First-principles data

Crystal, System, Functional, Remark, Shear soliton width (Frenkel-Kontorova model) [nm]
an antiparallel bilayer of Sb2Te3 sliding from AbCaB CbAcB to AbCaB AcBaC stacking, "sites lettered from the bottom, anions in capitals", rev-vdW-DF2, the same calculation in r2SCAN+rVV10 missed its lab check; sensitive to the choice of valence shells, 3.07
parallel MoSi₂N₄ bilayer sliding from AbBcBbA BcCaCcB to AbBcBbA CaAbAaC stacking, "at -2% biaxial strain, sites lettered from the bottom, anions in capitals", r²SCAN+rVV10, this method missed its lab check, 7.74
a bilayer of H-WSeTe (Se-W-Te from the bottom) on H-WSeTe (Te-W-Se from the bottom) sliding from AbA BcB to AbA CaC stacking, "sites lettered from the bottom, anions in capitals", DFT-LDA, the same calculation in r2SCAN+rVV10 missed its lab check, 3.56
bilayer of PtSSe (Se-Pt-S from the bottom) on PtSSe (S-Pt-Se from the bottom) sliding from AbC AcB to AbC BaC stacking, "sites lettered from the bottom, anions in capitals", optB86b-vdW, the same calculation in r2SCAN+rVV10 missed its lab check; sensitive to the choice of valence shells, 2.98
MoSSe (Se-Mo-S upward) sliding atop MoSSe (S-Mo-Se upward) from AbA BcB to AbA CaC stacking, "at -4% biaxial strain, sites lettered from the bottom, anions in capitals", rev-vdW-DF2, the same calculation in r2SCAN+rVV10 missed its lab check; sensitive to the choice of valence shells, 4.79
AbbA BccB-to-AbbA CaaC sliding path of the Se-Ga-Ga-S-S-Ga-Ga-Se (bottom to top) Ga₂SSe bilayer of GaSe-type layers, "sites lettered from the bottom, anions in capitals", r²SCAN+rVV10, this method missed its lab check, 4.22